Calculations on LiMgZn3P3 (Cm) with r2SCAN yield a max. longitudinal piezoelectric e coefficient of 1.23 C/m², a maximum longitudinal piezoelectric charge constant of 12.9 pC/N, a maximum longitudinal piezoelectric voltage coefficient of 76.9 mV m/N, an orientation-optimized shear piezoelectric coefficient of 22.2 pC/N, a hydrostatic charge constant (d_h) of 1.0 pC/N and a maximum thickness-extensional electromechanical coupling coefficient k_t² of 7.4 %.
Calculations on Ba₃TiO₅ (Amm2) with r2SCAN yield a max. longitudinal piezoelectric e coefficient of 4.39 C/m², a maximum longitudinal piezoelectric charge constant of 49.7 pC/N, a maximum longitudinal piezoelectric voltage coefficient of 51.9 mV m/N, an orientation-optimized shear piezoelectric coefficient of 101.8 pC/N, a hydrostatic charge constant (d_h) of 23.3 pC/N and a maximum thickness-extensional electromechanical coupling coefficient k_t² of 17.0 %.
With PBEsol, we obtain for SrZnGeS4 (I-4) a max. longitudinal piezoelectric e coefficient of 0.20 C/m², a maximum longitudinal piezoelectric charge constant of 4.3 pC/N, a maximum longitudinal piezoelectric voltage coefficient of 47.6 mV m/N, an orientation-optimized shear piezoelectric coefficient of 11.4 pC/N, a hydrostatic charge constant (d_h) of 0.0 pC/N and a maximum thickness-extensional electromechanical coupling coefficient k_t² of 0.7 %.
With PBEsol, we obtain for Li3BiBrCl5 (P1) a max. longitudinal piezoelectric e coefficient of 0.65 C/m², a maximum longitudinal piezoelectric charge constant of 27.7 pC/N, a maximum longitudinal piezoelectric voltage coefficient of 192.2 mV m/N, an orientation-optimized shear piezoelectric coefficient of 37.6 pC/N, a hydrostatic charge constant (d_h) of 16.4 pC/N and a maximum thickness-extensional electromechanical coupling coefficient k_t² of 8.7 %.